| Compound | System | Theory | Remark | Ru 3d5/2 binding energy (referenced to the Fermi level, calibrated to one measured line) [eV] | Ru 3d5/2 relative binding energy (substrate line set to zero) [eV] | Initial-state term of ΔEB(Ru 3d5/2) relative to the substrate line [eV] | Final-state relaxation term in BE(Ru 3d5/2) − BE(substrate Ru 3d5/2) [eV] |
|---|---|---|---|---|---|---|---|
| adsorbate-free Ru (0001) facet | surface Ru atom (bonded to H and 9 Ru, and to C of the adsorbate; 0.1 Å above the adsorbate-free surface's top heavy atom) beside the adsorbed product of the step RuCp2 → C10H9Ru* + H* (RuCp2 dissociates at a C-H bond of a ring), coverage 0.99 per nm² | r²SCAN ΔSCF on r²SCAN+rVV10 geometries | its lab check passed, but had no case like this; the product may have lower forms | 279.84 | -0.15 | -0.14 | -0.01 |